Simulation summary

pristine NiSi(010) in the Pnma setting with b as the smallest lattice parameter, surface Ni atom (bonded to 4 Si, and to Cl of the adsorbate; 0.2 Å above the adsorbate-free surface's top heavy atom) beside reacted SiH2Cl2 (split into ClH2Si (on Ni and Si) and Cl (on Si)), coverage 0.89 × 10¹⁴ cm⁻² / PBEsol ΔSCF on r2SCAN+rVV10 geometries (remark: its lab check passed, but had no case like this; the thin slab distorts; the surface is metastable, as it has a lower form; its calibration, in a metal, may not carry over; other products may be lower) / Ni 2p3/2 binding energy (referenced to the Fermi level, calibrated to one measured line): 852.77 eV
pristine NiAl (110) facet, surface Ni atom (bonded to H, 6 Al and 4 Ni, and to Si of the adsorbate; level with the adsorbate-free surface's top heavy atom; one of 2 alike) beside intact adsorbed SiH4, coverage 1.08 × 10¹⁴ cm⁻² / r2SCAN ΔSCF on r2SCAN+rVV10 geometries (remark: its lab check passed, but had no case like this; partly dissociated, with a bond stretched by over 18%) / Ni 2p3/2 binding energy (referenced to the Fermi level, calibrated to one measured line): 853.39 eV / Ni 2p3/2 binding energy shift relative to the substrate peak: 0.51 eV / Ni 2p3/2 CLS in the initial-state approximation, relative to the substrate peak: 0.54 eV / final-state term of ΔEB(Ni 2p3/2) relative to the substrate peak: -0.03 eV
bare RuAl(110), Ni atom (bonded to 4 C, and to Al and 2 Ru of the surface) of intact adsorbed NiCp2, coverage 1.00 per nm² / r2SCAN ΔSCF on r2SCAN+rVV10 geometries (remark: its lab check passed, but had no case like this; partly dissociated, with a bond stretched by over 18%; its calibration, in a metal, may not carry over; less sure for a transition metal in a compound) / Ni 2p3/2 binding energy (referenced to the Fermi level, calibrated to one measured line): 852.43 eV